Computed values

amorphous SiO2 with 4.1 OH per nm², surface O atom (bonded to Si, and to Si of the adsorbate; 0.4 Å below the adsorbate-free surface's top heavy atom) beside the adsorbed product of the step O-SiMe2(NMe2)* + H2O → O-SiMe2(OH)* + HNMe2 (earlier: SiMe2(NMe2)2 binds at O-H and loses NMe2 as HNMe2), coverage 0.69 per nm²
functional: r2SCAN on r2SCAN+rVV10 geometries
remark: one small patch, and a learned potential made the glass; the surface is metastable, as it has a lower form; the product may have lower forms
ground-state Bader charge of O: -1.63 e
final-state Bader charge of O, including the core-hole charge: -0.90 e